| Crystal | Space group | Theory | Result |
|---|---|---|---|
| Ag1 Au1 Cu1 | I4mm | EAM (force field) | Hill shear modulus 38.21 GPa; Young's modulus (Voigt–Reuss–Hill average) 104.6 GPa; elastic stiffness constant C11 196.1 GPa; elastic stiffness constant C12 88.27 GPa; elastic stiffness constant C13 118.6 GPa; elastic stiffness constant C33 150.1 GPa |
| Nb4CuAl | I422 | SevenNet-0 (machine-learned potential) | Hill shear modulus 24.91 GPa; Young's modulus (Voigt–Reuss–Hill average) 71.23 GPa; elastic stiffness constant C11 200.7 GPa; elastic stiffness constant C12 161.6 GPa; elastic stiffness constant C13 150.7 GPa; elastic stiffness constant C33 197.2 GPa |
| Br6 Cs1 Mg1 Sb1 | P312 | PBEsol | Hill shear modulus 4.75 GPa; Young's modulus (Voigt–Reuss–Hill average) 12.75 GPa; elastic stiffness constant C11 23.74 GPa; elastic stiffness constant C12 12.59 GPa; elastic stiffness constant C13 9.69 GPa |
| BaBi2O6 | P-31m | SevenNet-0 (machine-learned potential) | Hill shear modulus 25.71 GPa; Young's modulus (Voigt–Reuss–Hill average) 67.06 GPa; elastic stiffness constant C11 135.1 GPa; elastic stiffness constant C12 69.30 GPa; elastic stiffness constant C13 38.22 GPa; elastic stiffness constant C33 47.65 GPa |
| YScCu2O2Te2 | P4mm | PBEsol | Hill shear modulus 31.00 GPa; Young's modulus (Voigt–Reuss–Hill average) 83.09 GPa; elastic stiffness constant C11 174.2 GPa; elastic stiffness constant C12 50.56 GPa; elastic stiffness constant C13 54.94 GPa |
| As1 Ba1 | P-6m2 | SG4 | Hill shear modulus 16.53 GPa; Young's modulus (Voigt–Reuss–Hill average) 42.91 GPa; elastic stiffness constant C11 67.47 GPa; elastic stiffness constant C12 41.60 GPa; elastic stiffness constant C13 15.06 GPa; elastic stiffness constant C33 51.60 GPa |
| Hf2CoCuGe2 | P3m1 | MACE-MPA-0 (machine-learned potential) | Hill shear modulus 77.90 GPa; Young's modulus (Voigt–Reuss–Hill average) 198.5 GPa; elastic stiffness constant C11 255.4 GPa; elastic stiffness constant C12 117.5 GPa; elastic stiffness constant C13 90.86 GPa; elastic stiffness constant C33 218.9 GPa |
| As1 S1 Se2 Zn1 | P-1 | MACE-MPA-0+D3(BJ) (machine-learned potential) | Hill shear modulus 16.38 GPa; Young's modulus (Voigt–Reuss–Hill average) 42.83 GPa; Poisson's ratio (Voigt–Reuss–Hill average) 0.307 |
| Ca2 Si1 Zn1 | Amm2 | PET-MAD-S 1.6 (machine-learned potential) | Hill shear modulus 29.90 GPa; Young's modulus (Voigt–Reuss–Hill average) 73.13 GPa; Poisson's ratio (Voigt–Reuss–Hill average) 0.223; aggregate compressional wave velocity VP 5.407 km s⁻¹; isotropic aggregate VS 3.229 km s⁻¹; Debye temperature from elastic wave velocities 363.2 K |
| Co3 Hf2 In3 Zn3 Zr1 | Imm2 | PET-OMat-S (machine-learned potential) | Hill shear modulus 38.41 GPa; Young's modulus (Voigt–Reuss–Hill average) 104.3 GPa; highest Γ-point phonon frequency of the simulation cell 215.1 cm-1; mixing enthalpy with respect to F-43m ZrCoZnIn and F-43m HfCoZnIn -0.216 meV atom⁻¹; Poisson's ratio (Voigt–Reuss–Hill average) 0.358; aggregate compressional wave velocity VP 4.203 km s⁻¹ |
| Ca2 Pb1 Se1 Sr1 Te3 | Pm | PET-MAD-S 1.6 (machine-learned potential) | Hill shear modulus 24.03 GPa; Young's modulus (Voigt–Reuss–Hill average) 59.78 GPa; highest Γ-point phonon frequency of the simulation cell 208.9 cm-1; mixing enthalpy with respect to P2/m SrCa2PbTe4 and P2/m SrCa2PbSe4 18.39 meV atom⁻¹; Poisson's ratio (Voigt–Reuss–Hill average) 0.244; aggregate compressional wave velocity VP 3.663 km s⁻¹ |
| K2NaP | F-43m | PET-OMat-S (machine-learned potential) | Hill shear modulus 2.43 GPa; Young's modulus (Voigt–Reuss–Hill average) 6.97 GPa; elastic stiffness constant C11 25.46 GPa; elastic stiffness constant C12 13.70 GPa; elastic stiffness constant C44 1.21 GPa; Poisson's ratio (Voigt–Reuss–Hill average) 0.434 |